{"compound": "Mg3W5Ag2 intermetallic", "space_group": "P4/mmm", "method": "r2SCAN", "crystal density [g/cm³]": 12.10, "energy above the convex hull of competing phases [meV/atom]": 702, "E_coh [eV per atom]": 4.46, "Fermi-level density of states [per eV per atom]": 0.42}
{"compound": "InMoN2 (indium molybdenum nitride)", "space_group": "P63/mmc", "method": "r2SCAN", "cell volume per atom [A^3/atom]": 11.9}
{"compound": "Mg2CrH8 (magnesium chromium hydride)", "space_group": "I-42m", "method": "r2SCAN", "calculated E_g (direct) [eV]": 2.37}
{"compound": "Ba3Zn2O5", "space_group": "Cmcm", "method": "r2SCAN", "calculated E_g (direct) [eV]": 2.19}